DFT results

Compound & Symmetry & Method & Remark & Highest optical phonon frequency at Γ [cm⁻¹] \\
\hline
NbPt$_2$ & #139 & MACE-MPA-0 (machine-learned potential) & without LO-TO splitting & 181 \\
AgCu$_6$ & #71 & EAM (force field) & without LO-TO splitting & 253 \\
PbMn2O6 & P-31m & r2SCAN meta-GGA & not the ground state; without LO-TO splitting & 678 \\
V$_2$Pd$_3$ & #63 & MACE-MPA-0 (machine-learned potential) & without LO-TO splitting & 186 \\
MgCu$_4$P$_2$ & #136 & MACE-MPA-0 (machine-learned potential) & without LO-TO splitting & 340 \\
SrBiF$_5$ & #15 & SevenNet-l3i5 (machine-learned potential) & without LO-TO splitting & 426 \\
Li$_3$OsO$_4$ & #12 & DFT (PBEsol) & not the ground state; without LO-TO splitting & 721 \\
La6Co2Pd & P-31m & PET-OMat-S (machine-learned potential) & without LO-TO splitting & 148 \\
Cu$_2$SiTe$_3$ & #43 & DFT (PBEsol) & without LO-TO splitting & 359 \\
MnIr$_2$Al$_3$ & #123 & DFT (PBEsol) & without LO-TO splitting & 425 \\
InGaNAs & #156 & SevenNet-0 (machine-learned potential) & without LO-TO splitting & 398 \\
Ag$_6$ZnSn$_2$ & #71 & DFT (PBEsol) & without LO-TO splitting & 186 \\
RuNi4Al5 & P4/mmm & DFT (PBEsol) & without LO-TO splitting & 384 \\
Ru$_3$Pt$_2$Ag & #8 & PET-OMat-S (machine-learned potential) & without LO-TO splitting & 223 \\
BaPt$_2$Sb$_2$ & #12 & MACE-MPA-0 (machine-learned potential) & without LO-TO splitting & 143 \\
Cr2GaN & R3m & PET-OMat-S (machine-learned potential) & without LO-TO splitting & 544 \\